Simulation summary

α-cristobalite SiO2(101) with 4.9 single silanols per nm², Si atom (in Cl3H2HfO3Si; bonded to O and 3 Cl) of the adsorbed product of the step Hf-O-H* + SiCl4 → Hf-O-SiCl3* + HCl (earlier: HfCl4 binds at O-H and loses Cl as HCl, then H2O replaces the grafted group's Cl with OH, releasing HCl (three times)), coverage 0.61 per nm²
functional: r2SCAN ΔSCF on r2SCAN+rVV10 geometries
remark: its lab check passed, but had no case like this; the product may have lower forms
silicon 2p3/2 ionisation energy referred to the adsorbate-free surface's vacuum level after calibration against a single measured line: 108.92 eV
Si 2p3/2 core-level shift with respect to the substrate line: 0.28 eV
initial-state Si 2p3/2 chemical shift referenced to the substrate signal: 0.72 eV
Si 2p3/2 XPS shift due to final-state effects, measured from the substrate's own peak: -0.44 eV

bare CoSi2(111), ending in a Si-Co-Si trilayer, surface Si atom (bonded to 3 Co and 3 Si, and to N of the adsorbate; 0.1 Å below the adsorbate-free surface's top heavy atom) beside intact adsorbed pyridine, coverage 0.91 per nm²
functional: PBEsol ΔSCF on r2SCAN+rVV10 geometries
remark: its lab check passed, but had no case like this
Si 2p3/2 XPS peak position on a Fermi-referenced binding-energy scale calibrated with one measured line: 99.67 eV
Si 2p3/2 core-level shift with respect to the substrate line: 0.09 eV

adsorbate-free Ir(111), Si atom (in Cl2Si; bonded to 2 Cl, and to 3 Ir of the surface) of reacted SiH2Cl2 (split into Cl2Si (on Ir) and 2 × H (on Ir)), adsorbed at a surface density of 0.98 × 10¹⁴ per cm²
functional: PBEsol ΔSCF on r2SCAN+rVV10 geometries
remark: its lab check passed, but had no case like this; other products may be lower
Si 2p3/2 XPS peak position on a Fermi-referenced binding-energy scale calibrated with one measured line: 100.69 eV

bare Si(100) in the p(2×2) buckled-dimer reconstruction, surface Si atom (bonded to 3 Si, and to C of the adsorbate; 0.5 Å below the adsorbate-free surface's top heavy atom) beside intact adsorbed Mo(CO)6, adsorbed at a surface density of 0.85 × 10¹⁴ per cm²
functional: r2SCAN ΔSCF on r2SCAN+rVV10 geometries
remark: its lab check passed, but had no case like this; at best metastable, as a reacted form is lower
silicon 2p3/2 ionisation energy referred to the adsorbate-free surface's vacuum level after calibration against a single measured line: 104.27 eV
Si 2p3/2 core-level shift with respect to the substrate line: 0.03 eV
initial-state Si 2p3/2 chemical shift referenced to the substrate signal: -0.02 eV
Si 2p3/2 XPS shift due to final-state effects, measured from the substrate's own peak: 0.05 eV

bare Ru(0001), Si atom (in SiH; bonded to H, and to 3 Ru of the surface) of reacted SiH2 (split into SiH (on Ru) and H (on Ru)), coverage 0.99 per nm²
functional: r2SCAN ΔSCF on r2SCAN+rVV10 geometries
remark: its lab check passed, but had no case like this; other products may be lower
Si 2p3/2 XPS peak position on a Fermi-referenced binding-energy scale calibrated with one measured line: 98.76 eV

amorphous Al2O3 with 7.2 OH per nm², Si atom (bonded to H and 3 Cl, and to O of the surface) of intact adsorbed SiHCl3, coverage 0.90 per nm²
functional: r2SCAN ΔSCF on r2SCAN+rVV10 geometries
remark: its lab check passed, but had no case like this; one small patch, and a learned potential made the glass; the surface is metastable, as it has a lower form; at best metastable, as a reacted form is lower; a bond of the surface opens
silicon 2p3/2 ionisation energy referred to the adsorbate-free surface's vacuum level after calibration against a single measured line: 108.08 eV

bare (010) surface of NiSi (space group Pnma, b < a and b < c), Si atom (bonded to 3 C and Cl) of intact adsorbed SiMe3Cl, adsorbed at a surface density of 0.89 × 10¹⁴ per cm²
functional: RPBE ΔSCF on r2SCAN+rVV10 geometries
remark: its lab check passed, but had no case like this; the thin slab distorts; the surface is metastable, as it has a lower form; at best metastable, as a reacted form is lower; the hole is probably overscreened in this small cell
Si 2p3/2 XPS peak position on a Fermi-referenced binding-energy scale calibrated with one measured line: 101.51 eV
Si 2p3/2 core-level shift with respect to the substrate line: 1.83 eV

bare (-111) surface of monoclinic ZrO2, Si atom (bonded to 2 N and 2 C) of intact adsorbed SiMe2(NMe2)2, adsorbed at a surface density of 0.75 × 10¹⁴ per cm²
functional: HSE06 ΔSCF on r2SCAN+rVV10 geometries
remark: its lab check passed, but had no case like this
silicon 2p3/2 ionisation energy referred to the adsorbate-free surface's vacuum level after calibration against a single measured line: 106.82 eV